Computed values

1. Bi3InSb2Te9, 2D sheet: DFT (r2SCAN) (remark: doubtful) ionization potential (IP) 5.37 eV
2. C2HfSi2Ti3 [Pm, monoclinic], neutral Si vacancy defect (10-fold site), 32-atom host supercell, chemical potentials taken from the elemental phases: hybrid DFT (HSE06) (remark: doubtful: it includes the strain energy of another functional's geometry) defect formation enthalpy ΔH_f 1.02 eV
3. AlGeTa6 [Pm-3, cubic], Pb on the Al site, 1 out of 4: DFT (r2SCAN) DOS near E_F (about ±0.4 eV) 0.946 states/eV per atom
4. Cs2InF5 [P4/mmm], neutral F vacancy (5-fold site), 32-atom cell, from the pure elements: DFT (LDA) (remark: doubtful: it includes the strain energy of another functional's geometry) defect formation enthalpy ΔH_f 5.12 eV
5. Ge4La4PbSn [P4/m, tetragonal]: DFT (PBEsol) mean atomic volume 25.8 Å3/atom
6. Ba2Cu4Ge3Sn [P-4m2, tetragonal], neutral Ba vacancy defect, simulation box of 30 atoms: DFT (r2SCAN) DOS near E_F (about ±0.4 eV) 0.482 states/eV per atom
7. Zr2Pd2Au [Cmcm]: DFT (PBEsol) (remark: without LO-TO splitting) maximum zone-center phonon frequency (no LO-TO splitting) 214 cm⁻¹
8. ordered Hf0.6Zr0.4N [Cm, monoclinic], neutral Hf vacancy defect (site 2 of 3), simulation box of 30 atoms: DFT (PBEsol) mean radial shift ⟨Δr⟩ of the defect's first neighbours (negative if inward) 0.253 Å, largest atomic shift in the host crystal 0.275 Å
9. Cd2HgSe5Zn2(11-20) slab [R3m, rhombohedral], 6.3 Å thin film: hybrid DFT (HSE06) E_vac − E_CBM 3.91 eV
10. HfO9Sr3V2 [P-3m1, trigonal]: DFT (r2SCAN) unit-cell parameter a 5.554 Å, unit-cell parameter c 6.812 Å
11. SnTaTi(001) slab [I4/mmm, tetragonal], 21.9 Å thin film: DFT (PBEsol) DOS near E_F (about ±0.2 eV) 0.604 states/eV per atom
12. Ca2MgO3 [P-3m1], Ga substituting for Mg, 1 in 4: rVV10 (remark: doubtful: it includes the strain energy of another functional's geometry) substitution energy E_sub 3.83 eV